We ran r2SCAN with spin–orbit coupling on Zn2CdRb2O4 [C2/m] and found that its VB spin splitting is 0.00 meV, its k-linear spin-splitting coefficient of the valence band is 0.00 eV Å, its energy separation of the spin-split conduction bands is 0.00 meV and its conduction-band spin-splitting constant α is 0.00 eV Å.
When C5H11NO5S [P-1] is calculated with r2SCAN with spin–orbit coupling, the VB spin splitting is 0.00 meV, the k-linear spin-splitting coefficient of the valence band is 0.00 eV Å, the energy separation of the spin-split conduction bands is 0.00 meV and the conduction-band spin-splitting constant α is 0.00 eV Å.
We ran r2SCAN with spin–orbit coupling on Ca3Si8P14 [P21/c] and found that its VB spin splitting is 0.00 meV, its k-linear spin-splitting coefficient of the valence band is 0.00 eV Å, its energy separation of the spin-split conduction bands is 0.00 meV and its conduction-band spin-splitting constant α is 0.00 eV Å.
We ran r2SCAN with spin–orbit coupling on indium(III) arsenate [I41/a] and found that its VB spin splitting is 0.00 meV, its k-linear spin-splitting coefficient of the valence band is 0.00 eV Å, its energy separation of the spin-split conduction bands is 0.00 meV and its conduction-band spin-splitting constant α is 0.00 eV Å.
When Sr4SbNTe [Cmcm] is calculated with r2SCAN with spin–orbit coupling, the VB spin splitting is 0.00 meV, the k-linear spin-splitting coefficient of the valence band is 0.00 eV Å, the energy separation of the spin-split conduction bands is 0.00 meV and the conduction-band spin-splitting constant α is 0.00 eV Å.
We ran r2SCAN with spin–orbit coupling on ScInF4 [C2/c] and found that its VB spin splitting is 0.00 meV, its k-linear spin-splitting coefficient of the valence band is 0.00 eV Å, its energy separation of the spin-split conduction bands is 0.00 meV and its conduction-band spin-splitting constant α is 0.00 eV Å.
When Ba2CaSb2 [Ibam] is calculated with r2SCAN with spin–orbit coupling, the VB spin splitting is 0.00 meV, the k-linear spin-splitting coefficient of the valence band is 0.00 eV Å, the energy separation of the spin-split conduction bands is 0.00 meV and the conduction-band spin-splitting constant α is 0.00 eV Å.
We ran r2SCAN with spin–orbit coupling on C4H12Cl4Se2Te [P21/c] and found that its VB spin splitting is 0.00 meV, its k-linear spin-splitting coefficient of the valence band is 0.00 eV Å, its energy separation of the spin-split conduction bands is 0.00 meV and its conduction-band spin-splitting constant α is 0.00 eV Å.
When Li2B2S7 [C2/c] is calculated with r2SCAN with spin–orbit coupling, the VB spin splitting is 0.00 meV, the k-linear spin-splitting coefficient of the valence band is 0.00 eV Å, the energy separation of the spin-split conduction bands is 0.00 meV and the conduction-band spin-splitting constant α is 0.00 eV Å.
When K2Pd(OH)6 [R-3] is calculated with r2SCAN with spin–orbit coupling, the VB spin splitting is 0.00 meV, the k-linear spin-splitting coefficient of the valence band is 0.00 eV Å, the energy separation of the spin-split conduction bands is 0.00 meV and the conduction-band spin-splitting constant α is 0.00 eV Å.
When C10H12N2O2S [P-1] is calculated with r2SCAN with spin–orbit coupling, the VB spin splitting is 0.00 meV, the k-linear spin-splitting coefficient of the valence band is 0.00 eV Å, the energy separation of the spin-split conduction bands is 0.00 meV and the conduction-band spin-splitting constant α is 0.00 eV Å.
We ran r2SCAN with spin–orbit coupling on PaSr2Na3Se6 [C2/m] and found that its VB spin splitting is 0.00 meV, its k-linear spin-splitting coefficient of the valence band is 0.00 eV Å, its energy separation of the spin-split conduction bands is 0.00 meV and its conduction-band spin-splitting constant α is 0.00 eV Å.
When ZnBa2GeO [P21/m] is calculated with r2SCAN with spin–orbit coupling, the VB spin splitting is 0.00 meV, the k-linear spin-splitting coefficient of the valence band is 0.00 eV Å, the energy separation of the spin-split conduction bands is 0.00 meV and the conduction-band spin-splitting constant α is 0.00 eV Å.
We ran r2SCAN with spin–orbit coupling on Sr2BaTe3 [P-3m1] and found that its VB spin splitting is 0.00 meV, its k-linear spin-splitting coefficient of the valence band is 0.00 eV Å, its energy separation of the spin-split conduction bands is 0.00 meV and its conduction-band spin-splitting constant α is 0.00 eV Å.
When NaBiWO8Se [I-4] is calculated with r2SCAN with spin–orbit coupling, the VB spin splitting is 6 meV, the k-linear spin-splitting coefficient of the valence band is 0.11 eV Å and the energy separation of the spin-split conduction bands is 500 meV.
When C4H8N10O6 [P21/c] is calculated with r2SCAN with spin–orbit coupling, the VB spin splitting is 0.00 meV, the k-linear spin-splitting coefficient of the valence band is 0.00 eV Å, the energy separation of the spin-split conduction bands is 0.00 meV and the conduction-band spin-splitting constant α is 0.00 eV Å.
We ran r2SCAN with spin–orbit coupling on double perovskite Cs2AgAsCl6 [Fm-3m] and found that its VB spin splitting is 0.00 meV, its k-linear spin-splitting coefficient of the valence band is 0.00 eV Å, its energy separation of the spin-split conduction bands is 0.00 meV and its conduction-band spin-splitting constant α is 0.00 eV Å.
We ran r2SCAN with spin–orbit coupling on Na4CuAgAs2 [C2/m] and found that its VB spin splitting is 0.00 meV, its k-linear spin-splitting coefficient of the valence band is 0.00 eV Å, its energy separation of the spin-split conduction bands is 0.00 meV and its conduction-band spin-splitting constant α is 0.00 eV Å.
When C2H7O2N3 [P-1] is calculated with r2SCAN with spin–orbit coupling, the VB spin splitting is 0.00 meV, the k-linear spin-splitting coefficient of the valence band is 0.00 eV Å, the energy separation of the spin-split conduction bands is 0.00 meV and the conduction-band spin-splitting constant α is 0.00 eV Å.
We ran r2SCAN with spin–orbit coupling on MoSCl [F-43m] and found that its VB spin splitting is 99 meV and its energy separation of the spin-split conduction bands is 0.00 meV.
We ran r2SCAN with spin–orbit coupling on C44H32 [P-1] and found that its VB spin splitting is 0.00 meV, its k-linear spin-splitting coefficient of the valence band is 0.00 eV Å, its energy separation of the spin-split conduction bands is 0.00 meV and its conduction-band spin-splitting constant α is 0.00 eV Å.
When NaK3Te4 [Immm] is calculated with r2SCAN with spin–orbit coupling, the VB spin splitting is 0.00 meV, the k-linear spin-splitting coefficient of the valence band is 0.00 eV Å, the energy separation of the spin-split conduction bands is 0.00 meV and the conduction-band spin-splitting constant α is 0.00 eV Å.
When CaLaAuTe3 [P21/m] is calculated with r2SCAN with spin–orbit coupling, the VB spin splitting is 0.00 meV, the k-linear spin-splitting coefficient of the valence band is 0.00 eV Å, the energy separation of the spin-split conduction bands is 0.00 meV and the conduction-band spin-splitting constant α is 0.00 eV Å.
We ran r2SCAN with spin–orbit coupling on Cd2TlRb2Br7 [I4/mmm] and found that its VB spin splitting is 0.00 meV, its k-linear spin-splitting coefficient of the valence band is 0.00 eV Å, its energy separation of the spin-split conduction bands is 0.00 meV and its conduction-band spin-splitting constant α is 0.00 eV Å.
When In2ScNaBr6 [R3] is calculated with r2SCAN with spin–orbit coupling, the VB spin splitting is 0.00 meV, the k-linear spin-splitting coefficient of the valence band is 0.06 eV Å and the energy separation of the spin-split conduction bands is 0.00 meV.
When RbGeSbBr6 [P312] is calculated with r2SCAN with spin–orbit coupling, the VB spin splitting is 39 meV, the energy separation of the spin-split conduction bands is 10 meV and the conduction-band spin-splitting constant α is 0.24 eV Å.
When C16H14Br2N2 [P21/c] is calculated with r2SCAN with spin–orbit coupling, the VB spin splitting is 0.00 meV, the k-linear spin-splitting coefficient of the valence band is 0.00 eV Å, the energy separation of the spin-split conduction bands is 0.00 meV and the conduction-band spin-splitting constant α is 0.00 eV Å.
When C2H10MoN2O10S2 [C2/c] is calculated with r2SCAN with spin–orbit coupling, the VB spin splitting is 0.00 meV, the k-linear spin-splitting coefficient of the valence band is 0.00 eV Å, the energy separation of the spin-split conduction bands is 0.00 meV and the conduction-band spin-splitting constant α is 0.00 eV Å.
When YAlO2S [P4mm] is calculated with r2SCAN with spin–orbit coupling, the VB spin splitting is 0.00 meV and the energy separation of the spin-split conduction bands is 0.00 meV.
We ran r2SCAN with spin–orbit coupling on C6H6Br3N [P21/m] and found that its VB spin splitting is 0.00 meV, its k-linear spin-splitting coefficient of the valence band is 0.00 eV Å, its energy separation of the spin-split conduction bands is 0.00 meV and its conduction-band spin-splitting constant α is 0.00 eV Å.
When HgNaIF2 [P21/m] is calculated with r2SCAN with spin–orbit coupling, the VB spin splitting is 0.00 meV, the k-linear spin-splitting coefficient of the valence band is 0.00 eV Å, the energy separation of the spin-split conduction bands is 0.00 meV and the conduction-band spin-splitting constant α is 0.00 eV Å.
When Zn2Hg2OF6 [Fd-3m] is calculated with r2SCAN with spin–orbit coupling, the VB spin splitting is 0.00 meV, the k-linear spin-splitting coefficient of the valence band is 0.00 eV Å, the energy separation of the spin-split conduction bands is 0.00 meV and the conduction-band spin-splitting constant α is 0.00 eV Å.